Calculated properties

With r2SCAN+D4, we obtain for kermesite (Sb₂OS₂) a calculated excess of a free layer's least direct gap over its band gap of 0.00 eV, a depth of a free layer's highest filled level below the vacuum's of 5.56 eV, a step in the vacuum level across a free layer of 0.00 eV, a calculated excess of a free layer's band gap over the crystal's of 0.73 eV and a net moment of a free layer of 0 μB per nm².